Calculated properties

zincblende aluminum arsenide (#216), neutral As self-interstitial (As_i), 54-atom cell, As-rich; DFT-PBEsol (remark: doubtful: it includes the strain energy of another functional's geometry); defect formation energy: 3.1 eV
YSc5N6 (#164), neutral N vacancy (V_N) (site 2 of 3), 36-atom cell, from the pure elements; PET-OMAD-S (machine-learned potential); defect formation energy: 3.5 eV
disilicon dinitride oxide (#36), neutral Si vacancy (V_Si), 30-atom cell, from the pure elements; SevenNet-0 (machine-learned potential); defect formation energy: 12.7 eV
ScHf2C3 (#164), neutral Sc-on-Hf antisite (Sc_Hf), 24-atom cell, from the pure elements; DFT-PBEsol; defect formation energy: 1.6 eV
ordered In0.5Al0.5N (#156), neutral In self-interstitial (In_i), 36-atom cell, from the pure elements; MACE-MPA-0 (machine-learned potential); defect formation energy: 7.4 eV
germanium (#164), neutral Ge self-interstitial (Ge_i), under +1.5% of biaxial strain in the (0001) plane, 36-atom cell, from the pure elements; SevenNet-0 (machine-learned potential); defect formation energy: 1.2 eV
alpha-alumina, neutral O vacancy (V_O), 40-atom cell, Al-rich; DFT-PBE; defect formation energy: 1.7 eV
CaF2-type cobalt disilicide, neutral Co-on-Si antisite (Co_Si), 24-atom cell, Co-rich; DFT-r2SCAN (remark: doubtful); defect formation energy: 0.5 eV
ordered PbS0.5Se0.5 (#166), neutral S vacancy (V_S), 28-atom cell, from the pure elements; DFT-PBEsol (remark: doubtful); defect formation energy: 2.1 eV
HfZr2TiO8 (#65), neutral O vacancy (V_O) (next to 1 Ti and 2 Zr), 24-atom cell, from the pure elements; DFT-PBEsol; defect formation energy: 6.6 eV
germanium nitride (#220), neutral Ge self-interstitial (Ge_i), 28-atom cell, Ge-rich; DFT (LDA) (remark: doubtful: it includes the strain energy of another functional's geometry); defect formation energy: 6.7 eV
In2Ga2P3As (#160), neutral P-on-As antisite (P_As), 32-atom cell, from the pure elements; PET-OMAD-S (machine-learned potential); defect formation energy: -0.2 eV